{"formula": "isolated slab with 4 metal-atom layers built from bulk P42/nmc HfO₂ in the (110) orientation", "case": "indexed to lattice parameters 3.6, 3.6 and 5.2 Å, clean slab with relaxed in-plane lattice vectors, no symmetry breaking allowed, areas of the bulk-truncated slab", "xc": "r2SCAN+rVV10", "remark": "not checked against measurements; keeps its phase only while its symmetry is held; the k-mesh can miss a band edge", "electron affinity (EA) based on the bulk conduction band edge, averaged over the top and bottom surfaces [eV]": 3.27}
{"formula": "polar o-phase (Pca21) Hf₀.₅Zr₀.₅O₂ (111) film with 5 layers of metal ions and vacuum on both sides", "case": "1 × (H⁺ attached to the negative side, F⁻ to the positive side) per 45 Å² cell, Hf and Zr occupying alternate planes, polar along c", "xc": "one-shot HSE06 on r2SCAN+rVV10 orbitals and geometries", "remark": "not checked against measurements; sensitive to the arrangement of H; the k-mesh can miss a band edge", "χ (bulk CBM, P⁺ surface) [eV]": 2.59, "bulk-referenced electron affinity (negative polarization face) [eV]": 1.40}
{"formula": "isolated slab with 5 metal-atom layers built from bulk P42/nmc ZrO₂ in the (001) orientation", "case": "Miller indices referred to a 3.6 × 3.6 × 5.2 Å cell, clean surface", "xc": "r2SCAN+rVV10", "remark": "not checked against measurements; the k-mesh can miss a band edge", "electron affinity (EA) based on the bulk conduction band edge, averaged over the top and bottom surfaces [eV]": 3.50}